Simulation summary

compound	space group	case	method	remark	result
intermetallic FeRhCo2	I-4m2	-	DFT-r2SCAN	-	cell length a 3.658 angstrom; unit cell dimension c 7.257 angstrom; mass density 9.460 g/cc; average nearest-neighbor distance 2.576 angstrom; minimum nearest-neighbour distance 2.576 angstrom
tantalum tungsten molybdenum phosphide TaWMoP3	P-6m2	vanadium at the molybdenum position, substitution level 1/6	DFT-r2SCAN	-	cell length a 3.253 angstrom; unit cell dimension c 19.39 angstrom; mean dopant-site bond length (CN = 6) 2.419 angstrom; atomic volume change ΔΩ/Ω0 -0.385 %
K3SeO4F	I4/mcm	bromine at the fluorine position, substitution level 1/4	DFT-r2SCAN	-	cell length a 7.623 angstrom; unit cell dimension c 11.43 angstrom; mean dopant-site bond length (CN = 6) 3.081 angstrom; atomic volume change ΔΩ/Ω0 9.557 %
ordered Hf0.5Ti0.5Zn	Fm-3m	gold at the zinc position, substitution level 1/16	DFT-r2SCAN	-	cell length a 6.428 angstrom; mean dopant-site bond length (CN = 8) 2.830 angstrom; atomic volume change ΔΩ/Ω0 0.887 %
Ba3NiO4	R-3c	As substituting for Ni, 1 in 4	DFT-r2SCAN	-	cell length a 7.808 angstrom; unit cell dimension c 16.88 angstrom; mean dopant-site bond length (CN = 3) 1.765 angstrom; atomic volume change ΔΩ/Ω0 0.740 %
potassium iridium sulfide KIrS2	R3m	arsenic at the sulfur position (site 1 of 2), substitution level 1/14	DFT-r2SCAN	-	cell length a 3.710 angstrom; unit cell dimension c 20.54 angstrom; mean dopant-site bond length (CN = 3) 2.425 angstrom; atomic volume change ΔΩ/Ω0 1.154 %
CuSiO3	Pmma	Fe substituting for Si, 1 in 6	r2SCAN+rVV10	not the ground state	cell length a 8.344 angstrom; lattice parameter b 2.859 angstrom; unit cell dimension c 4.676 angstrom; mean dopant-site bond length (CN = 4) 1.863 angstrom; atomic volume change ΔΩ/Ω0 -0.406 %
ordered YSc0.5Ga0.5N2	C2/m	-	DFT-r2SCAN	-	cell length a 10.75 angstrom; lattice parameter b 3.268 angstrom; unit cell dimension c 5.794 angstrom